When the reaction AlH3(N(CH3)3)* → AlH3* + N(CH3)3* on Al/Co-terminated CoAl(110) precovered with 17.6 Co per nm² (0.91 nm² cell) is calculated with harmonic transition-state theory on RPBE//rev-vdW-DF2 (remark: the barrier may be far too high, as the path may not begin at the reactant's lowest pose; may include the slab's own magnetism; the path may rise further; only an estimate, as no saddle converged; may be too fast, as any rise to the separated fragments isn't counted; further bonds break past the saddle), the log10 γ at 300 °C, γ = reaction probability per gas-surface collision is -19.0.
When the point defect Hg_Al in alpha-aluminum(III) oxide (R3̄c) (charge 0, spin 1/2, about C1 symmetry, nucleus: O with 4 Al at 1.84 to 2.00 Å, 6.01 Å from the atom with the most spin) is calculated with HSE, the smallest-magnitude principal value of the ¹⁷O hyperfine tensor is -2.87 MHz, the ¹⁷O principal hyperfine coupling constant (middle by magnitude) is -2.95 MHz, the ¹⁷O principal hyperfine coupling constant (largest in magnitude) is -14.1 MHz and the core-polarisation term of the isotropic ¹⁷O HFCC is 2.95 MHz.
We ran r2SCAN+rVV10 on the band of the C-H stretch of CH bonded to two C and Ru (5 modes per cell) at the reacting site after the step RuCp2 → Ru(C5H5)* + C5H5* on clean Rh(111) (supercell cross-section 1.0 nm²) (remark: such values missed their lab check in r2SCAN+rVV10; the product may have lower forms) and found that its minimum harmonic wavenumber among the band's modes is 3211 cm⁻¹ and its highest harmonic frequency in the band is 3239 cm⁻¹.
We ran HISS on the point defect N_O in sinoite (disilicon dinitride oxide) (M_tot = 1 μ_B at q = 0, M_tot = 0 μ_B at q = -1) (remark: from an extrapolated curve; such barriers missed their lab check, and real ones can be far lower) and found that its classical barrier to hole trapping by the defect in charge state -1, from configuration-coordinate curves is 0.53 eV.
We ran LAK on r2SCAN geometries on a Ga atom (bonded to 5 O at 1.83 to 2.05 Å) in amorphous In-Ga-Zn oxide (In:Ga:Zn = 1:2:1) (defect-free, quenched sample 5) (remark: such values missed their lab check; a learned potential made the glass) and found that its ⁷¹Ga C_Q is -20.7 MHz.
We ran LDA on polar orthorhombic (Pca21) ZrO₂ with Ho on 12.5% of the cation sites and compensating vacancies on 3.12% of the O sites (zero stress, single Zr₂₈Ho₄O₆₂ SQS, single domain, axis 1 ∥ long axis, axis 3 ∥ P (fluorite reference)) (remark: not checked against measurements; a more distorted form of the stress-free polar phase is lower) and found that its 33 component of the piezoelectric strain tensor d is -3.3 pm/V, its 31 component of the piezoelectric strain tensor d is 5.8 pm/V, its 32 component of the piezoelectric strain tensor d is -4.3 pm/V, its 15 component of the piezoelectric strain tensor d is 2.2 pm/V, its 24 component of the piezoelectric strain tensor d is 13.3 pm/V and its d33,f with in-plane substrate clamping, along c is -2.88 pm/V.
When the Ga_Hf-V_O associate in ordered Hf₀.₅Zr₀.₅O₂ (Pc) (on the O sublattice with 2 Hf and 1 Zr neighbours, average bond length 2.11 Å, total magnetization 0 μB for q = -1 and 1 μB for q = -2) is calculated with DD-r2SCAN (remark: such values missed their lab check), the E(q = -1, Req of q = -2) − E(q = -1, Req of q = -1) is 0.94 eV, the Huang–Rhys factor for lattice relaxation after the charge-state change -2 → -1, evaluated in charge state -1 is 32, the effective harmonic phonon energy of the q = -1 potential energy curve in the -1/-2 configuration coordinate diagram is 23 meV, the E(q = -2, Req of q = -1) − E(q = -2, Req of q = -2) is 0.91 eV, the Huang–Rhys factor for lattice relaxation after the charge-state change -1 → -2, evaluated in charge state -2 is 37 and the effective harmonic phonon energy of the q = -2 potential energy curve in the -1/-2 configuration coordinate diagram is 18 meV.
When the first TS of the aqueous AlCl₂(H₂O)-PH₂ + HCl reaction (Al-P bond breaking, cluster model of AlP) (3 further explicit waters, etchant at 1 mol/L, its parts already together, a path on which the metal first binds the new group; at this point: H transfer) is calculated with ωB97M-V/SMD//B3LYP-D4, the Al–P(leaving group) Wiberg bond index is 0.73, the intrinsic atomic orbital partial charge on the central aluminum atom is 1.06 e and the leaving P atom charge (IAO) is -0.11 e.
When the gas-phase dissociative electron attachment e⁻ + Hf(NMe2)3(O2CH) → Hf(NMe2)3 + O2CH⁻ is calculated with PBE0-D3(BJ)//ωB97X-D3(BJ) (remark: not checked against measurements), the thermodynamic threshold (T = 0 K) is 2.35 eV.
We ran r²SCAN on vacancy-mediated Ca diffusion in rhodium aluminide (RhAl) (Pm3̄m) (replacing rhodium, with a rhodium-site vacancy as its partner) and found that its QTAIM charge of Ca in the ground-state configuration is 1.08 e, its Ca magnetic moment in the lowest-energy configuration is 0 Bohr magnetons, its ΔV_rel (ground state) is 8.7 Å3, its d_min(Ca-Al) in the lowest-energy configuration is 2.73 angstrom and its d_min(Ca-Rh) in the lowest-energy configuration is 2.96 angstrom.
We ran HSE06 at r2SCAN's lattice on the C_Si-P_Si associate in 3C-carborundum (polytype 3C, total charge Q = +1, local symmetry Cs) and found that its ⟨d(C–C)⟩ over 4 C neighbors of the defect C is 1.674 angstrom and its mean P–C distance (defect P to 4 C neighbours) is 1.837 angstrom.
When the product complex of the gas-phase abstraction NbH3Cp2 + O → NbH2Cp2 + OH (total spin 1) is calculated with ωB97X-D3(BJ), the Nb-H bond length (bond that breaks during the reaction) is 2.79 angstrom, the Mayer bond order (MBO) of the Nb–H bond cleaved during the reaction is 0.07, the O–H separation for the bond created by the reaction is 0.99 angstrom and the Mayer bond order of the O–H bond formed in the reaction is 0.91.